compound, case, theory, remark, lower limit of log10 of the uptake rate on Ru(0001) over that on SiO2 (150 °C), lower limit of log10 of the uptake rate on Ru(0001) over that on SiO2 (250 °C), lower limit of log10 of the uptake rate on Ru(0001) over that on SiO2 (350 °C), upper limit of log10 of the uptake rate on Ru(0001) over that on SiO2 (150 °C), upper limit of log10 of the uptake rate on Ru(0001) over that on SiO2 (250 °C), upper limit of log10 of the uptake rate on Ru(0001) over that on SiO2 (350 °C)
bare Ru(0001) vs. a-SiO2 (4.1 OH/nm²), "initial uptake of tricarbonyl(1,3-cyclohexadiene)ruthenium after the inhibitor aniline (100 Pa; a layer with a one-molecule gap in each cell wherever it stays), precursor pressure of 10 Pa", transition-state theory on rev-vdW-DF2//r2SCAN+rVV10 (no better than guessing on published processes), "this method missed its lab check on sticking probabilities; first steps on ideal surfaces, not a film's selectivity; one patch of a glass that a learned potential made; the limits are for a further step that takes 1 s or no time; the slab has a lower form; this approach missed its lab check on selectivity; uptake on Ru(0001) may be too high; uptake on SiO2 may be too low", 5.1, 5.2, 5.3, 14.5, 14.6, 12.9